Simulation summary

HISS gives Sc2Zn3O6 (space group R3m) a calculated widest band gap in the vicinity of the Fermi level of 4.633 eV and a calculated E_LUMO − E_HOMO of 4.633 eV.

rev-vdW-DF2 gives Te at the As position (Te(As)) in chalcopyrite CdGeAs2 (1/16 substitution) a ΔE_sub of 0.15 eV.